First-principles data

At the hybrid DFT (HSE06) level, Ba2Lu2O5 (space group C2/m) shows a calculated bandgap energy of 4.7 eV. At the vdW-DF-cx level, a slab model of the (11$\bar{2}$0) surface of YNi$_2$Ga (~12 Å thick, indexed on the ordered crystal's axes, outermost Ga replaced by Sn) shows a calculated bandgap energy of 0.0 eV. According to hybrid DFT (HSE06), SbP$_3$ (space group R3) has a calculated bandgap energy of 1.4 eV. At the HSEsol level, the (100) surface of SrPdAl3 (space group I4mm) (8.7 Å film) shows a calculated bandgap energy of 0.0 eV. According to hybrid DFT (HSE06), Co$_8$Al (space group I4/mmm) has a calculated bandgap energy of 0.0 eV. According to GW (G0W0 from HSE06), Li$_6$SnSi$_2$F$_{18}$ (space group P3) has a calculated bandgap energy of 11.9 eV. According to rev-vdW-DF2, an isolated sheet of Ni$_2$SnTe$_2$ (space group P6$_3$/mmc) (layer count 1) has a calculated bandgap energy of 0.0 eV. At the DFT (r2SCAN) level, Hf$_3$Sb (space group I$\bar{4}$) shows a calculated bandgap energy of 0.0 eV. At the TASK level, SnCdSSe (space group Pmmn) shows a calculated bandgap energy of 0.4 eV. At the hybrid DFT (HSE06) level, the (11-20) surface of SrAgIn2 (space group R-3m) (4.7 Å film) shows a calculated bandgap energy of 0.0 eV. According to PBEsol+DMFT, YNiSiN (space group P4/nmm) has a calculated bandgap energy of 0.0 eV. At the DFT (PBEsol) level, the (11$\bar{2}$0) surface plane of SrNiAl$_2$ (space group R$\bar{3}$m) (slab thickness = 12.5 Å) shows a calculated bandgap energy of 0.0 eV.